DFT results

Crystal; Case; Method; Remark; Result
4H-carborundum; S_C-P_Si complex, in its lowest form at each charge; HSE06; not checked against measurements; "lowest principal value of the elastic dipole (positive if it expands the crystal) (charge +1, Fermi level at the valence band top) 8.1 eV; middle principal value of the elastic dipole (positive if it expands the crystal) (charge +1, Fermi level at the valence band top) 12.6 eV; highest principal value of the elastic dipole (positive if it expands the crystal) (charge +1, Fermi level at the valence band top) 21.3 eV"
monoclinic hafnium(IV) oxide; S_O-Lu_Hf complex, in its lowest form at each charge; r2SCAN; not checked against measurements; "lowest principal value of the elastic dipole (positive if it expands the crystal) (charge +3, Fermi level at the valence band top) 6.7 eV; middle principal value of the elastic dipole (positive if it expands the crystal) (charge +3, Fermi level at the valence band top) 20.0 eV; highest principal value of the elastic dipole (positive if it expands the crystal) (charge +3, Fermi level at the valence band top) 22.4 eV"